{"compound": "WTiO4", "space_group": "I4_1md", "system": "(110) facet, film thickness 4.7 Å", "method": "HSE12", "remark": "doubtful", "computed E_g^dir [eV]": 1.075}
{"compound": "ordered InSe0.75S0.25", "space_group": "P2/m", "system": "two-dimensional crystal, 1 ML", "method": "HSE06+D3", "computed E_g^dir [eV]": 2.489}